DFT results

Task: estimate the RPBE//r2SCAN+rVV10 result for the reaction N(surface) + 3/2 F2(g) → 3 F(surface) + 1/2 N2(g) on formerly bare c-TaN(100) after exchanging 7.8 N per nm² for F at 3 F per N (surface unit cell of 0.77 nm²) (remark: not checked against measurements; a rebuilt layer, which a real surface needn't reach; r2SCAN+rVV10's magnetism here may be an artefact; the slab may be too thin; the starting surface has a lower form).
Answer: mean reaction energy (from zero up to this coverage) -10.78 eV

Task: estimate the rev-vdW-DF2//r2SCAN+rVV10 result for the reaction HCl(g) → HCl(surface, split or whole) on initially bare amorphous HfO2, after adsorbing 10.0 HCl per nm² (1.20 nm² cell) (remark: not checked against measurements; a rebuilt layer, which a real surface needn't reach; one patch of a glass that a learned potential made).
Answer: mean reaction energy (from 7.5 per nm² up to this coverage) -0.54 eV

Q: What does rev-vdW-DF2//r2SCAN+rVV10 give for the reaction H2S(g) → S(surface) + H2(g) on germanium (100) surface, initially bare with p(2×2) buckled dimers, with 9.4 × 10¹⁴ S atoms/cm² adsorbed (surface unit cell of 1.28 nm²) (remark: r2SCAN+rVV10 missed its lab check on metals; a rebuilt layer, which a real surface needn't reach)?
A: The mean reaction energy (from zero up to this coverage) is -0.79 eV.

Task: estimate the r2SCAN+rVV10 result for the reaction 1/2 O2(g) → O(surface) on diamond(111), with one H on each top C atom, after adsorbing 9.1 O per nm² (surface unit cell of 0.88 nm²) (remark: this method missed its lab check on metals).
Answer: mean reaction energy (from zero up to this coverage) -1.85 eV and mean reaction energy (from 2.3 per nm² up to this coverage) -1.89 eV